Calculated properties

Q: What does r2SCAN+U give for the (100) surface of Sr3CuO2(O2)2 in P21/c?
A: The γ_surf is 0.49 J/m^2.

Q: What does r2SCAN give for orthorhombic CuNi2Ho2 in #71?
A: The rigidity modulus is 28 GPa and the modulus of elasticity is 78 GPa.